DFT results

Calculations on As substituting for Si at the coincidence interface of Si-terminated NiSi2(111) with Ta-terminated WC-type TaN(0001) (one solute atom per 0.88 nm², matched at 7:12 surface cells, rotated by 10.9°, TaN strained by -1% and -1%) with RPBE (remark: the same calculation in r2SCAN missed its lab check; an idealized interface, with no sites tried inside the TaN; the conductor would break within itself first) yield a Δ(2γ_int) per solute atom in the Rice-Wang model, solute on the NiSi₂ fracture surface (negative = embrittling) of -0.70 eV.
With rev-vdW-DF2 on r2SCAN+rVV10 geometries, we obtain for one Ne atom in amorphous Y₂Si₂O₇ network (remark: not checked against measurements; a learned potential made the glass) a 5-cell median of the bottleneck energy on the easiest permeation path through the glass, relative to the permeant in vacuum of 2.12 eV and a median diffusion barrier over 5 cells (highest point on the lowest-barrier path through the glass, relative to the lowest-energy site) of 2.01 eV.
Calculations on a Ga atom (with a share of the trapped electrons; neighbours O at 1.84, 1.90 and 1.93 Å; nearest metal Ga at 2.62 Å; 1.62 Å from the defect) at an O vacancy with one H 2.3 Å away (charge -1; as H on metal; the missing O was bonded to 1 In and 3 Ga; the metals nearest to the vacant site are Ga at 1.6 Å, Ga at 1.7 Å, Ga at 2.3 Å, In at 2.7 Å and Ga at 3.3 Å) in amorphous ternary oxide containing indium and gallium in a mole ratio of 1 to 2 with LAK ΔSCF on r2SCAN geometries (remark: not checked against measurements; a learned potential made the glass; metals trap two of the electrons, and in HSE06 such forms are almost never as stable as charge +1; without the cell's charged background, about 0.2 eV higher per unit of positive charge) yield a Ga 2p core-level binding energy shift relative to the Ga average in the defect-free film of -0.62 eV.
Calculations on a Bi_S center in ordered ZnSe₀.₂₅S₀.₇₅ (P-43m) (chemically ordered alloy, elemental reservoirs (Δμ_i = 0 for all species)) with rev-vdW-DF2 with HSE06 band edges (remark: not checked against measurements) yield a formation energy ΔE_f with the Fermi level at the center of the bandgap of 3.78 eV and a favored charge state for the Fermi level at the gap center of 0.00 e.
Calculations on an O atom (bonded to 2 Ga and 1 Zn; 3.37 Å from the defect) at an O vacancy holding two H (charge 0; as two H on metals; the missing O was bonded to 2 Ga and 1 Zn; nearest metals Ga at 1.8 Å, Zn at 2.0 Å, Zn at 3.0 Å, Zn at 3.1 Å and Ga at 3.2 Å) in amorphous ternary oxide containing gallium and zinc in a mole ratio of 1 to 1 with DFT-r2SCAN (remark: not checked against measurements; a learned potential made the glass; includes a lasting rearrangement of the glass; with the core hole its sign may differ) yield an initial-state O 1s core-level binding energy shift relative to the O average in the defect-free film of -0.09 eV and an initial-state ΔBE(O 1s) vs. the same atom without the defect of 0.17 eV.
With r2SCAN+rVV10 with HSE06 band edges, we obtain for an Ir_Al center in ordered AlSb₀.₅As₀.₅ (P-4m2) (ordered alloy) a zero-phonon line for electron capture in charge state +1 of 0.88 eV, a Franck–Condon relaxation energy on electron trapping by the +1 charge state of 0.15 eV, an average phonon energy for electron capture in charge state +1 of 27 meV, a lower-bound estimate of the Huang–Rhys parameter S for electron trapping in charge state +1 of 5.8, a classical barrier for electron capture by multiphonon emission at a center of charge +1 of 0.85 eV and an emission bandwidth at room temperature for electron capture by a center of charge +1 of 0.22 eV.
Calculations on the W/o-Hf₀.₅Zr₀.₅O₂/W stack in short circuit ((001)-oriented Pca2_1 film, (110)-oriented metal) (8 cation planes thick, ordered alloy, bcc W strained to fit the film, abrupt single-domain model, polarization counted from cubic fluorite, with Zr in place of all the outermost cations at its top interface, at the top electrode) with r2SCAN+rVV10 (remark: this method missed its lab check; includes any change in the interface's bonding) yield an n-type SBH difference between polarization states (away from minus toward the electrode) of -0.51 eV and an effective charge-screening length l_eff of -0.038 angstrom.
With HSE06 (partly with r2SCAN force constants) + T-matrix and Boltzmann transport, we obtain for an Y_In center in bixbyite indium(III) oxide (Ia-3) (In site with C2 symmetry, charge state +2, free-carrier scattering neglected, defect concentration 1 × 10²⁰ cm⁻³) (remark: the same calculation in r2SCAN missed its lab check on dopants that give free carriers) a mean rate of pure mass-difference scattering of phonons by defects at 0.5 THz of 0.00074 ns⁻¹, a mean rate of pure mass-difference scattering of phonons by defects at 1 THz of 0.012 ns⁻¹, a mean rate of pure mass-difference scattering of phonons by defects at 1.5 THz of 0.061 ns⁻¹, a mean rate of pure mass-difference scattering of phonons by defects at 2 THz of 0.21 ns⁻¹, a mean rate of pure mass-difference scattering of phonons by defects at 3 THz of 1.5 ns⁻¹ and a mean rate of pure mass-difference scattering of phonons by defects at 4 THz of 6.2 ns⁻¹.
Calculations on the Hf_La-V_La complex in hexagonal lanthana (charge -2, on the O site with 4 La at 2.37 to 2.45 Å, atom: Hf with 6 O at 2.05 to 2.26 Å, part of the defect) with r2SCAN ΔSCF (remark: such values missed their lab check, which had only other elements; the frozen core may make Hf's shifts 10 to 20% too large) yield a Hf 4f XPS chemical shift vs. Hf on the La site (q = +1) of -0.44 eV, an initial-state contribution to the Hf 4f core-level shift relative to substitutional Hf on the La site in charge state +1 of -0.45 eV and a final-state contribution to the Hf 4f core-level shift relative to Hf on the La site in charge state +1 of 0.01 eV.
With DFT-r2SCAN, we obtain for non-centrosymmetric orthorhombic Pca21 Hf₀.₅Zr₀.₅O₂ with Se on 1.56% of the anion positions (stress-free, one SQS (Hf₁₆Zr₁₆O₆₃Se), homogeneous switching, polar layers become spacers and spacers become polar) (remark: not checked against measurements) an energy difference between the reversed and initial states at fixed dopant positions of 24.9 meV per formula unit and a switched charge density along c divided by two (P_s) of 48.3 μC cm⁻².
Calculations on BH2OC(CH3)(CHC(CH3)(O)) adsorbed on Ir(100) with detailed balance with unit sticking on optB88-vdW//rev-vdW-DF2 (remark: the same calculation in rev-vdW-DF2 missed its lab check on binding energies; a bond is so stretched that an adsorbate may be little more than its pieces; a lower, chelated state may have been missed; some starts fell apart, so it may be short-lived) yield a log10(k_des/s⁻¹) at 200 °C of -4.6, a log10(k_des/s⁻¹) at 300 °C of -0.4 and a log10(k_des/s⁻¹) at 400 °C of 2.4.
Calculations on an isolated Bi adatom at the A-type step (square microfacet) of Co(0001) with transition-state theory on RPBE (remark: the same calculation in r2SCAN+rVV10 missed its lab check on barriers) yield a k_hop,down per path (T = 25 °C) of 1100 s⁻¹, a k_hop,down per path (T = 100 °C) of 66000 s⁻¹, a k_hop,down per path (T = 250 °C) of 7e+06 s⁻¹ and a k_hop,down per path (T = 400 °C) of 9.3e+07 s⁻¹.
With harmonic transition-state theory on optB88-vdW//rev-vdW-DF2, we obtain for the reaction SiCl3F* → SiCl3* + F* on Si/Ti-terminated C54-TiSi2(131) (axes a < b < c) (remark: the same calculation in rev-vdW-DF2 missed its lab check on barriers; the path may rise further; only an estimate, as no saddle converged; further bonds break past the saddle) a log10 k_fwd (s⁻¹) at 200 °C of 10.9, a log10 k_fwd (s⁻¹) at 300 °C of 11.1, a log10 k_fwd (s⁻¹) at 400 °C of 11.3, a log10(k_rev/s⁻¹) at 300 °C, per site at unit coverages of -7.2 and a log10 of the reaction probability per incident gas molecule at 300 °C of 0.0.
With r2SCAN with HSE06 band edges, we obtain for a Sc_In center in InN (indium(III) nitride) (remark: this method missed its lab check) an only stable charge state of 0.00 e.
Calculations on one impact of a neutral 25 eV F atom on bare TiN(100) slab (incident along the normal, aimed at a point 0.1 Å from the highest Ti atom, on a line that passes 0.10 Å from Ti 0.2 Å below the top and 0.10 Å from N 2.2 Å below the top, slab at 0 K) with r2SCAN molecular dynamics (remark: one trajectory, not a mean) yield a kinetic energy of all atoms neither sputtered nor reflected at the end of the run (180 fs) of 6.69 eV, a final ΔE_pot (t = 180 fs) of 7.94 eV and an energy lost to the surrounding solid (modeled as damping) by the end of the simulation at 180 fs of 3.89 eV.
With r2SCAN+rVV10, we obtain for the reaction Ba* + 2 F* + 2 H2(g) → Ba vacancy + BaH2(g) + 2 HF(g) at a top Ba atom (originally bonded to 7 F) on (111) surface of BaF₂ (lateral cell area of 1.48 nm²) (remark: this method missed its lab check on which materials etch) an overall reaction energy, normalised to the number of atoms removed of 10.86 eV.
With HSE06 ΔSCF, we obtain for an N atom (bonded to 1 H at 1.02 Å and 2 Si at 1.75 to 1.89 Å; 3.5 Å from the defect's centre; 1.9 Å into the amorphous Si3N4 from the interface at the N face (000-1) of GaN) at an N vacancy (charge -1; 5.3 Å into the amorphous Si3N4 from the interface at the N face (000-1) of GaN) in a stack of Si₃N₄ on polar GaN surfaces (remark: atoms' shifts narrowly missed their lab check; one small model of the interface; includes this model's interface dipole) an E_B(N 1s) − ⟨E_B⟩(N 1s inside defect-free GaN) of -0.18 eV.
Calculations on the 2nd intermediate of water cleaving the Si–O bond of Si(OH)₂F–OSiH₃ (cluster model, SiO₂) in aqueous solution (1 further explicit water, in pure water, associative path; at this point: adduct) with ωB97M-V/SMD//B3LYP-D4 (remark: a structure keeps a stray imaginary mode) yield a WBI(Si–O_leaving) of 0.36, a q_IAO(central Si) of 1.93 e and a charge of the departing O atom in the intrinsic atomic orbital basis of -0.84 e.
With DFT-PBEsol, we obtain for La/Nb-codoped ZrO₂ in the antipolar Pbca phase, 6.25 cation% La and 6.25 cation% Nb (Zr₂₈La₂Nb₂O₆₄ SQS supercell, one configuration, matched to the polar phase's (001) plane at +2% biaxial strain, own lowest-energy orientation) (remark: not checked against measurements) an energy relative to the polar orthorhombic Pca2_1 film of -10.3 meV per formula unit.
Calculations on a Ga vacancy near the HfO₂/GaN(0001) interface (6.1 Å deep in GaN from interface 1, the Ga-polar (0001) face of GaN in contact with HfO₂, 4-fold N coordinated) with DFT-r2SCAN (remark: one site in one model; the defect moves or rebonds away from this site; a broken-symmetry spin state; the same calculation in HSE06 missed its lab check) yield an effective electron correlation energy, U_eff, of the defect in charge state +2 of -0.16 eV and an effective electron correlation energy, U_eff, of the defect in charge state +1 of -0.18 eV.
Calculations on an unsupported 6-cation-layer (100) slab cleaved from ferroelectric o-ZrO₂ (Pca21) (polar axis ∥ c, uncapped, 1×2 cell, Zr-site Nd doping in the surface cation plane, 2 Nd and 1 O vacancy per 51 Å²) with LDA on r2SCAN+rVV10 geometries (remark: not checked against measurements; the doped film is only metastable) yield a solution energy of neodymium for host + hexagonal Nd₂O₃ → Nd-doped host + monoclinic ZrO₂ of -0.255 eV per Nd and a change in the vacuum level difference across the slab relative to the undoped slab (surface closer to the dopants minus surface farther away) of -1.50 eV.
Calculations on Si on Ga's site next to a vacancy of Ga in wurtzite GaN (P63mc) (net spin 2 μB at charge 0 and 1 μB at charge -1) with DD-r2SCAN (remark: the spin is unsure) yield a generalised configuration coordinate offset ΔQ between the 0 and -1 charge states of 1.74 amu^½ Å and a largest shift in atomic position between the relaxed 0 and -1 charge states of 0.11 angstrom.
Calculations on the gas-phase abstraction SiH(N(CH3)2)3 + CH3 → Si(N(CH3)2)3 + CH4 with transition-state theory with Eckart tunneling on PBE0-D3(BJ)//ωB97X-D3(BJ) yield a log₁₀ of the rate coefficient in cm³ molecule⁻¹ s⁻¹ at 100 °C in the high-pressure limit of -15.1, a log₁₀ of the rate coefficient in cm³ molecule⁻¹ s⁻¹ at 200 °C in the high-pressure limit of -14.6, a log₁₀ of the rate coefficient in cm³ molecule⁻¹ s⁻¹ at 300 °C in the high-pressure limit of -14.2 and a log₁₀ of the rate coefficient in cm³ molecule⁻¹ s⁻¹ at 400 °C in the high-pressure limit of -13.9.
Calculations on Sn on Si's site next to a vacancy of Si in alpha-quartz SiO2 (P3221) (net spin 0 μB at charge 0 and 1 μB at charge -1) with DFT-r2SCAN (remark: the same atoms are lower as another defect) yield a generalised configuration coordinate offset ΔQ between the 0 and -1 charge states of 5.68 amu^½ Å and a largest shift in atomic position between the relaxed 0 and -1 charge states of 0.61 angstrom.